First-principles data

According to DFT-r2SCAN, an O atom (bonded to 1 In, 1 Ga and 1 Zn; 3.31 Å from the defect) at an O vacancy (charge 0; the missing O was bonded to 1 In, 1 Ga and 2 Zn; nearest metals Ga at 1.5 Å, In at 1.9 Å, Zn at 2.4 Å, Zn at 2.5 Å and Zn at 3.6 Å) in amorphous InGaZnO4 of low density (5.24 g/cm³) (remark: such values missed their lab check; a learned potential made the glass) has a C_Q(¹⁷O) of 4.19 MHz and an EFG tensor asymmetry of 0.41.